Simulation summary

Formula	Functional	Remark	298 K reaction entropy at 1 bar [J/(mol K)]	Change in zero-point energy on reaction [kJ mol⁻¹]
the gas-phase oxidative addition Pt(CH3)2(CO) + CH3CH2I → Pt(C2H5)(CH3)2I(CO)	ωB97X-D3(BJ)	the path may end in a higher isomer of the product	-180.9	7.7